Simulation summary

DFT (r2SCAN) gives RbTl2CdF5 [Immm] an electron density-of-states effective mass of 0.91 m_e, a NC (300 K) of 2.2e+19 cm^-3, an energy offset of the second conduction band from the first of 0.13 eV, a mh of 1.5 m_e, a DOS effective mass m*_DOS (holes) of 3.0 m_e and a valence-band effective DOS at 300 K of 1.3e+20 cm^-3.
DFT (r2SCAN) predicts that monoclinic Zr4EuSr3O12 [Pm] has an electron density-of-states effective mass of 0.70 m_e, a NC (300 K) of 1.5e+19 cm^-3, an energy offset of the next same-spin conduction band of 0.01 eV, an energy distance to the bottom of the conduction band of opposite spin of 0.04 eV, a DOS effective mass m*_DOS (holes) of 37 m_e and a valence-band effective DOS at 300 K of 5.7e+21 cm^-3.